Simulation summary

Within RPBE//rev-vdW-DF2, SiH2I2* dissociation to SiH2I* and I* on CH3CH(CH3)O-precovered (4.4 nm⁻²), Si-terminated C54-TiSi2(111) (1.36 nm² cell) (remark: the surface itself rearranges; the layer rearranges into a higher form than its reference, and a lower one may exist; the layer has a lower arrangement that the search missed; counts from the reactant's rearranged layer; the top may be too high, as its layer is in a higher form than the reactant's; the search may have missed a lower arrangement of the layer; getting through the layer probably has a higher barrier; no saddle, and the path may rise further) is found to have an energy of the proposed path's top above the separately adsorbed products of 0.29 eV.